Calculated properties

Formula, Case, Method, Remark, Result
amorphous InGaZnO4 (a-InGaZnO4), "In atom (bonded to 5 O and 1 H; to 6 O without the defect; 2.06 Å from the defect) (the lower in coupling of 2 such) at an O vacancy holding two H (charge 0; as two H on metals; the missing O was bonded to 3 In and 1 Ga; nearest metals Ga at 1.7 Å, In at 2.1 Å, In at 2.3 Å, In at 2.6 Å and Zn at 3.4 Å)", r2SCAN, "such values missed their lab check, which had only other elements; a learned potential made the glass", ¹¹⁵In NMR quadrupolar coupling parameter C_Q 86 MHz; EFG asymmetry parameter η 0.78
non-crystalline In-Ga oxide of metal composition In:Ga = 3:1, "In atom (bonded to 6 O at 2.10 to 2.33 Å), quenched, defect-free, sample ID 2", r2SCAN, "such values missed their lab check, which had only other elements; a learned potential made the glass", ¹¹⁵In NMR quadrupolar coupling parameter C_Q -158 MHz; EFG asymmetry parameter η 0.81
amorphous In-Ga-Zn oxide (In:Ga:Zn = 10:1:1), "In atom (bonded to 5 O; 2.71 Å from the defect) at interstitial H (charge +1; as a hydroxyl; nearest metals In at 2.6 Å, In at 2.7 Å, In at 2.7 Å, Ga at 2.9 Å and In at 3.0 Å)", HSE06 on r2SCAN geometries, "such values missed their lab check, which had only other elements; a learned potential made the glass", ¹¹⁵In NMR quadrupolar coupling parameter C_Q -204 MHz
amorphous In-Ga-Zn oxide (In:Ga:Zn = 1:3:2), "In atom (bonded to 5 O; to 6 O without the defect; 2.44 Å from the defect) at an O vacancy holding one H (charge -1; as H on metal; the missing O was bonded to 1 In, 1 Ga and 1 Zn; nearest metals Zn at 1.5 Å, Ga at 1.6 Å, In at 2.4 Å, Ga at 3.1 Å and Zn at 3.3 Å)", LAK on r2SCAN geometries, "such values missed their lab check, which had only other elements; a learned potential made the glass; the structure isn't a minimum in HSE06; metals trap two of the electrons, and in HSE06 such forms are almost never as stable as charge +1", ¹¹⁵In NMR quadrupolar coupling parameter C_Q -202 MHz
"In-Ga-Zn oxide (amorphous, 3:1:1 metal atomic ratio)", "In atom (bonded to 6 O; 3.81 Å from the defect) at interstitial H (charge +1; as a hydroxyl; nearest metals Zn at 2.4 Å, In at 2.6 Å, Ga at 2.7 Å, In at 3.1 Å and In at 3.1 Å)", r2SCAN, "such values missed their lab check, which had only other elements; a learned potential made the glass", ¹¹⁵In NMR quadrupolar coupling parameter C_Q 110 MHz; EFG asymmetry parameter η 0.56
"In-Ga-Zn oxide (amorphous, 5:1:3 metal atomic ratio)", "In atom (bonded to 6 O at 2.17 to 2.34 Å), quenched, defect-free, sample ID 4", r2SCAN, "such values missed their lab check, which had only other elements; a learned potential made the glass", ¹¹⁵In NMR quadrupolar coupling parameter C_Q 105 MHz; EFG asymmetry parameter η 0.77
non-crystalline In-Zn oxide of metal composition In:Zn = 5:1, "In atom (bonded to 5 O at 2.07 to 2.27 Å) (the lower in coupling of 2 such), quenched, defect-free, sample ID 2", HSE06 on r2SCAN geometries, "such values missed their lab check, which had only other elements; a learned potential made the glass", ¹¹⁵In NMR quadrupolar coupling parameter C_Q -118 MHz
"In-Ga-Zn oxide (amorphous, 1:1:2 metal atomic ratio)", "In atom (bonded to 5 O at 2.04 to 2.25 Å), quenched, defect-free, sample ID 1", LAK on r2SCAN geometries, "such values missed their lab check, which had only other elements; a learned potential made the glass; the sign means little, as η is near 1", ¹¹⁵In NMR quadrupolar coupling parameter C_Q -177 MHz
amorphous In-Zn oxide (In:Zn = 2:1), "In atom (bonded to 6 O; 3.70 Å from the defect) at an O vacancy (charge 0; the missing O was bonded to 2 In and 2 Zn; nearest metals In at 1.7 Å, Zn at 2.2 Å, In at 2.4 Å, Zn at 2.6 Å and Zn at 3.3 Å)", LAK on r2SCAN geometries, "such values missed their lab check, which had only other elements; a learned potential made the glass", ¹¹⁵In NMR quadrupolar coupling parameter C_Q -202 MHz
"In-Ga-Zn oxide (amorphous, 3:2:1 metal atomic ratio)", "In atom (bonded to 6 O; 3.77 Å from the defect) at an O vacancy (charge 0; the missing O was bonded to 2 In and 1 Ga; nearest metals In at 1.8 Å, In at 2.3 Å, Ga at 2.6 Å, Ga at 3.0 Å and Ga at 3.3 Å)", HSE06 on r2SCAN geometries, "such values missed their lab check, which had only other elements; a learned potential made the glass; it may ionize in a larger cell", ¹¹⁵In NMR quadrupolar coupling parameter C_Q -229 MHz
amorphous In-Ga oxide (In:Ga = 1:1), "In atom (bonded to 6 O; 2.80 Å from the defect) at an O vacancy holding one H (charge -1; as H on metal; the missing O was bonded to 3 In and 1 Ga; nearest metals Ga at 1.7 Å, In at 1.8 Å, In at 2.5 Å, Ga at 3.6 Å and Ga at 3.7 Å)", r2SCAN, "such values missed their lab check, which had only other elements; a learned potential made the glass; metals trap two of the electrons, and in HSE06 such forms are almost never as stable as charge +1", ¹¹⁵In NMR quadrupolar coupling parameter C_Q -176 MHz; EFG asymmetry parameter η 0.25
amorphous In-Ga-Zn oxide (In:Ga:Zn = 3:1:2), "In atom (bonded to 5 O at 2.01 to 2.27 Å), defect-free, quenched sample 5", r2SCAN, "such values missed their lab check, which had only other elements; a learned potential made the glass", ¹¹⁵In NMR quadrupolar coupling parameter C_Q -269 MHz; EFG asymmetry parameter η 0.46
"In-Ga-Zn oxide (amorphous, 2:1:2 metal atomic ratio)", "In atom (bonded to 6 O; 3.84 Å from the defect) at an O vacancy holding one H (charge +1; as H on metal; the missing O was bonded to 3 In and 1 Ga; nearest metals Ga at 1.9 Å, In at 2.2 Å, In at 2.4 Å, In at 2.5 Å and Ga at 3.4 Å)", r2SCAN, "such values missed their lab check, which had only other elements; a learned potential made the glass", ¹¹⁵In NMR quadrupolar coupling parameter C_Q 198 MHz; EFG asymmetry parameter η 0.64
"In-Ga-Zn oxide (amorphous, 2:1:1 metal atomic ratio)", "In atom (bonded to 6 O; to 5 O without the defect; 3.08 Å from the defect) at an O vacancy (charge +2; the missing O was bonded to 1 In and 2 Ga; nearest metals Ga at 2.3 Å, In at 2.5 Å, Ga at 2.6 Å, In at 3.1 Å and In at 3.6 Å)", LAK on r2SCAN geometries, "such values missed their lab check, which had only other elements; a learned potential made the glass", ¹¹⁵In NMR quadrupolar coupling parameter C_Q 246 MHz
amorphous In2O3 (a-In2O3), "In atom (bonded to 6 O; 3.74 Å from the defect) at an O vacancy holding one H (charge +1; as H on metal; the missing O was bonded to 3 In; nearest metals In at 1.9 Å, In at 2.0 Å, In at 2.9 Å, In at 3.6 Å and In at 3.7 Å)", LAK on r2SCAN geometries, "such values missed their lab check, which had only other elements; a learned potential made the glass", ¹¹⁵In NMR quadrupolar coupling parameter C_Q 112 MHz
"In-Ga-Zn oxide (amorphous, 2:1:3 metal atomic ratio)", "In atom (bonded to 6 O; 3.96 Å from the defect) at interstitial H (charge +1; as a hydroxyl; nearest metals Zn at 2.5 Å, Zn at 2.5 Å, In at 2.7 Å, Zn at 2.7 Å and In at 3.0 Å)", LAK on r2SCAN geometries, "such values missed their lab check, which had only other elements; a learned potential made the glass", ¹¹⁵In NMR quadrupolar coupling parameter C_Q 237 MHz
"In-Ga-Zn oxide (amorphous, 4:2:3 metal atomic ratio)", "In atom (bonded to 5 O; 3.88 Å from the defect) at an O vacancy holding one H (charge -1; as H on metal; the missing O was bonded to 1 In, 1 Ga and 1 Zn; nearest metals Ga at 1.4 Å, In at 1.8 Å, Zn at 2.2 Å, In at 3.2 Å and Zn at 3.3 Å)", LAK on r2SCAN geometries, "such values missed their lab check, which had only other elements; a learned potential made the glass; it may ionize in a larger cell; metals trap two of the electrons, and in HSE06 such forms are almost never as stable as charge +1; the sign means little, as η is near 1", ¹¹⁵In NMR quadrupolar coupling parameter C_Q 211 MHz
"In-Ga-Zn oxide (amorphous, 2:2:1 metal atomic ratio)", "In atom (bonded to 6 O; 2.67 Å from the defect) at interstitial H (charge +1; as a hydroxyl; nearest metals Ga at 2.3 Å, Ga at 2.5 Å, Ga at 2.6 Å, In at 2.7 Å and In at 3.5 Å)", HSE06 on r2SCAN geometries, "such values missed their lab check, which had only other elements; a learned potential made the glass; includes a lasting rearrangement of the glass", ¹¹⁵In NMR quadrupolar coupling parameter C_Q -192 MHz
"In-Ga-Zn oxide (amorphous, 5:1:6 metal atomic ratio)", "In atom (bonded to 6 O at 2.10 to 2.35 Å) (the lower in coupling of 2 such), quenched, defect-free, sample ID 2", r2SCAN, "such values missed their lab check, which had only other elements; a learned potential made the glass", ¹¹⁵In NMR quadrupolar coupling parameter C_Q 192 MHz; EFG asymmetry parameter η 0.73
non-crystalline In-Zn oxide of metal composition In:Zn = 1:1, "In atom (neighbours O at 2.07, 2.14, 2.20 and 2.21 Å; H at 1.81 Å; nearest metal Zn at 2.94 Å; 1.81 Å from the defect) at interstitial H (charge -1; as H on metal; nearest metals In at 1.8 Å, Zn at 2.3 Å, Zn at 2.6 Å, Zn at 2.7 Å and In at 3.2 Å)", HSE06 on r2SCAN geometries, "such values missed their lab check, which had only other elements; a learned potential made the glass; usually not the lowest form at this charge", ¹¹⁵In NMR quadrupolar coupling parameter C_Q 435 MHz; EFG asymmetry parameter η 0.28
amorphous In-Ga-Zn oxide (In:Ga:Zn = 4:1:1), "In atom (bonded to 5 O at 2.06 to 2.40 Å), defect-free, quenched sample 3", LAK on r2SCAN geometries, "such values missed their lab check, which had only other elements; a learned potential made the glass", ¹¹⁵In NMR quadrupolar coupling parameter C_Q -268 MHz
non-crystalline In-Zn oxide of metal composition In:Zn = 1:3, "In atom (bonded to 5 O; to 6 O without the defect; 2.56 Å from the defect) at an O vacancy (charge +2; the missing O was bonded to 1 In and 3 Zn; nearest metals Zn at 2.0 Å, Zn at 2.3 Å, In at 2.6 Å, Zn at 2.7 Å and Zn at 3.3 Å)", r2SCAN, "such values missed their lab check, which had only other elements; a learned potential made the glass", ¹¹⁵In NMR quadrupolar coupling parameter C_Q 304 MHz; EFG asymmetry parameter η 0.46